Simulation summary

trigonal Fe$_{2}$MgO$_{9}$Sr$_{3}$ (space group P3m1) was studied in AM05, where its max. atomic spin moment m$_{s}$ equals 2.199 Bohr magnetons.

Within HSE06 hybrid DFT, monoclinic Au$_{2}$Ni$_{2}$O$_{6}$Te (space group C2/m) (remark: not the ground state) is found to have a max. atomic spin moment m$_{s}$ of 1.720 Bohr magnetons.

Within LAK, trigonal AlCu$_{2}$FeO$_{4}$ (space group P$\bar{3}$m1) is found to have a max. atomic spin moment m$_{s}$ of 4.107 Bohr magnetons.

Within DFT-LDA, Rb2LiCrH6 (space group No. 164) is found to have a max. atomic spin moment m$_{s}$ of 2.817 Bohr magnetons.

Within HSE06 hybrid DFT, tetragonal Eu$_{4}$OSb$_{2}$ (space group I4/mmm) (+0.8% biaxial strain in the (001) plane) is found to have a max. atomic spin moment m$_{s}$ of 6.733 Bohr magnetons.

Within BLYP, trigonal FeIO$_{6}$Rb (space group P312) (at 20 GPa) is found to have a max. atomic spin moment m$_{s}$ of 1.586 Bohr magnetons.

Within HSE06 hybrid DFT, triclinic F$_{2}$FeS$_{6}$ (space group P$\bar{1}$) (spins ferromagnetic) is found to have a max. atomic spin moment m$_{s}$ of 3.669 Bohr magnetons.

trigonal BaMnO$_{6}$Os (space group P312) (-4.5% biaxial strain in the (0001) plane, other dimensions held) was studied in PBEsol+U, where its max. atomic spin moment m$_{s}$ equals 2.919 Bohr magnetons.

rhombohedral Br$_{6}$CsOs (space group R$\bar{3}$m) (at 4 GPa) was studied in N12-SX, where its max. atomic spin moment m$_{s}$ equals 2.122 Bohr magnetons.

Within PBEsol+U, rhombohedral Cl$_{6}$HgMnNa$_{2}$ (space group R3) (spins ferromagnetic) is found to have a max. atomic spin moment m$_{s}$ of 4.464 Bohr magnetons.

tetragonal FNdS (space group P4/nmm) was studied in r2SCAN meta-GGA, where its max. atomic spin moment m$_{s}$ equals 2.711 Bohr magnetons and its median optical transition energy E$_{med}$ equals 6.435 eV.

Within r2SCAN meta-GGA, tetragonal C$_{2}$CaCoCr (space group I$\bar{4}$m2) (spins up-up-down) (remark: doubtful) is found to have a max. atomic spin moment m$_{s}$ of 1.212 Bohr magnetons and an energy relative to the ferromagnetically initialized state of 11.06 meV per Cr atom.

monoclinic MnO$_{4}$Zr (space group P2$_{1}$/c) (at 3 GPa) was studied in AK13, where its max. atomic spin moment m$_{s}$ equals 2.902 Bohr magnetons.

Within LDA+U, monoclinic O$_{7}$Sc$_{2}$V$_{2}$ (space group C2/m) (spins ferromagnetic) is found to have a max. atomic spin moment m$_{s}$ of 1.090 Bohr magnetons.

triclinic Lu$_{4}$O$_{12}$RhSc$_{2}$ (space group P1) was studied in r²SCAN+rVV10, where its max. atomic spin moment m$_{s}$ equals 1.351 Bohr magnetons.

Within r²SCAN-L, fluorite-type AmO$_{2}$ is found to have a max. atomic spin moment m$_{s}$ of 5.251 Bohr magnetons.

Within DFT (PBEsol), monoclinic Cl$_{2}$CrH$_{4}$O$_{2}$ (space group C2/m) (spins up-up-down) is found to have a max. atomic spin moment m$_{s}$ of 3.605 Bohr magnetons and an energy relative to the ferromagnetically initialized state of -14.13 meV per Cr atom.

Within PBEsol+SOC, α-MnMoO4-type CrO$_{4}$V (space group C2/m) is found to have a max. atomic spin moment m$_{s}$ of 2.660 Bohr magnetons and a magnitude of the largest atomic orbital magnetic moment of 0.039 Bohr magnetons. As measured, CrO4V (CrO4V type, Cmcm) has an ordered moment of 2.1 μB (for Cr, neutron diffraction).

CoAu7Si2 (space group I4/mmm) (on the lattice of CoPt7Si2) was studied in PBEsol+SOC, where its max. atomic spin moment m$_{s}$ equals 1.632 Bohr magnetons and its magnitude of the largest atomic orbital magnetic moment equals 0.083 Bohr magnetons.

tetragonal FeK$_{3}$O$_{4}$ (space group I4/mmm) was studied in PBEsol+SOC, where its max. atomic spin moment m$_{s}$ equals 2.884 Bohr magnetons and its magnitude of the largest atomic orbital magnetic moment equals 0.003 Bohr magnetons.

Within HSE06 hybrid DFT, CaIrO3-type Fe$_{2}$O$_{3}$ is found to have a max. atomic spin moment m$_{s}$ of 4.224 Bohr magnetons. In the lab, Fe2O3 (hematite, R-3c) shows an ordered moment of 4.9 μB (for Fe, bulk).

murdochite-type Mg$_{6}$MnO$_{8}$ (+1% uniaxial strain along [001], other dimensions held) was studied in DFT (PBEsol), where its max. atomic spin moment m$_{s}$ equals 2.754 Bohr magnetons, its magnetocrystalline anisotropy per atom (positive favours an easy axis over an easy plane) equals 0.000 meV/atom, its magnetocrystalline anisotropy energy density (positive for an easy axis) equals 0.001 MJ/m³, its strain energy equals 0.659 meV/atom and its uniaxial stress σ (positive in tension) equals 2.595 GPa.

Within r2SCAN meta-GGA, Hf2TiRuO8 (space group C2/m) is found to have a max. atomic spin moment m$_{s}$ of 1.541 Bohr magnetons.

Within DFT (PBEsol), Mg4La2NdPd4 (space group Immm) is found to have a max. atomic spin moment m$_{s}$ of 3.201 Bohr magnetons.